DFT results

According to HSE06@PBE, monoclinic Sn2S3Se (Cm, No. 8) (-0.75% isotropic strain within the (100) plane) has a calculated minimum direct energy gap of 1.878 eV. At the DFT-LDA level, SbTaCl8 (P2) shows a calculated minimum direct energy gap of 1.982 eV. At the DFT (PBEsol) level, tetragonal MnKAs (P4/nmm, No. 129) (lattice fixed to that of KMnSb) shows a calculated minimum direct energy gap of 0.554 eV. According to HSE06@PBE, monoclinic Bi2Cd2S4IBr (Cm, No. 8) ((001) plane strained biaxially by +3.6%, remaining dimensions unchanged) has a calculated minimum direct energy gap of 2.354 eV. At the GW (G0W0@LDA) level, diamond cubic Si shows a calculated minimum direct energy gap of 3.180 eV. In experiments on it, the smallest direct gap is 3.5 eV (approximate value). At the HSEsol level, hexagonal AlSc3N4 (P-6m2, No. 187) shows a calculated minimum direct energy gap of 2.853 eV. At the HSE06@PBE level, rhombohedral SnCaO3 (R-3, No. 148) shows a calculated minimum direct energy gap of 4.994 eV. According to SCAN, tetragonal Zr2BaSrO6 (P4/mmm, No. 123) (uniaxial strain ∥ [100]: +0.75%) has a calculated minimum direct energy gap of 4.053 eV. According to DFT (r2SCAN), Rb3K3Ag2O2 (P4mm) has a calculated minimum direct energy gap of 0.330 eV. At the GLLB-SC level, GeC (P3m1) shows a calculated minimum direct energy gap of 4.120 eV. According to DFT (PBE), orthorhombic TiZr2HfO8 (Cmm2, No. 35) ((001) plane strained biaxially by +2.4%, remaining dimensions unchanged) has a calculated minimum direct energy gap of 2.656 eV. At the RPBE level, Sn3Hf3P5N3 (P-6) (remark: doubtful: the gap is so narrow that the bands may be crossed or inverted) shows a calculated minimum direct energy gap of 0.542 eV. At the hybrid DFT (HSE06) level, monoclinic FeKTe2 (C2/c, No. 15) shows a calculated minimum direct energy gap of 1.374 eV and a maximum atom-resolved spin moment of 3.543 μB. At the GFN1-xTB (tight binding) level, trigonal SnSi7C8 (P3m1, No. 156) shows a calculated minimum direct energy gap of 2.563 eV. At the DFT (PBEsol) level, cubic ZrHfCa2O6 (Fm-3m, No. 225) (lattice fixed to that of Sr2HfZrO6) shows a calculated minimum direct energy gap of 3.426 eV. According to optB88-vdW, orthorhombic Mo3WS8 (Pmm2, No. 25) (-1.2% isotropic strain within the (010) plane) has a calculated minimum direct energy gap of 1.387 eV.